Computed values

Task: estimate the PBEsol result for Ga substituting for Si (site 2 of 5) in Si5C3Ge2 [Cm] (1 in 15).
Answer: density of states within about 0.4 eV of the Fermi energy 0.179 states/eV per atom